First-principles data

antipolar orthorhombic Pbca ZrO$_{2}$ with an yttrium cation fraction of 12.5% and a compensating oxygen-vacancy concentration of 3.12% of O sites, polar-phase (111) in-plane lattice, ε$_{∥}$ = 0%, this phase in its lowest-energy epitaxial orientation, single quasirandom Zr$_{28}$Y$_{4}$O$_{62}$ supercell by r²SCAN+rVV10 (remark: not checked against measurements) => shortest axis of the pseudocubic unit cell 5.085 Å, intermediate edge length of the pseudocubic cell 5.153 Å, longest pseudocubic lattice parameter 5.257 Å